Simulation summary

Q: What does harmonic transition-state theory on optB88-vdW//rev-vdW-DF2 give for PH* dissociation to H* and P* on the Cu(111) surface (remark: the same calculation in rev-vdW-DF2 missed its lab check on barriers)?
A: The log10 of the forward rate constant in s⁻¹ (200 °C) is 8.9, the log10 of the forward rate constant in s⁻¹ (300 °C) is 9.6, the log10 of the forward rate constant in s⁻¹ (400 °C) is 10.1 and the log10 of the backward rate constant in s⁻¹ (300 °C, per site at unit coverages) is 9.1.

Q: What does r2SCAN+rVV10 give for one H₂S molecule on free-standing nanoporous monolayer h-BN (one six-atom ring removed, 6 rim atoms each terminated by one H) (activated complex for permeation)?
A: The widening of the opening (mean in-plane move of the nearest H atoms away from the guest) is 0.12 Å and the widening of the opening (mean in-plane move of the nearest B atoms away from the guest) is 0.06 Å.

Q: What does r2SCAN meta-GGA give for interstitial Zn in Ta4N3 (I4/mmm) (vacancy-ordered rock-salt structure)?
A: The Bader charge of Zn is -1.09 e, the magnetic moment of Zn is 0 μB, the relaxation volume is 12.7 Å³ and the shortest Zn-Ta distance is 2.33 Å.

Q: What does r2SCAN meta-GGA give for an As vacancy with added N near the interface of Al2O3 on As-terminated GaAs(001) (0.7 Å into the GaAs from interface 1, the upper As-terminated (001) face of GaAs against Al2O3) (remark: one site in one model; includes a wider rearrangement of the stack; the defect moves or rebonds away from this site; not checked against measurements)?
A: The binding energy (positive if bound) relative to a free N atom (Fermi level at mid-gap of GaAs) is 6.53 eV and the binding energy (positive if bound) relative to a free N atom (Fermi level at the CBM of GaAs) is 6.10 eV.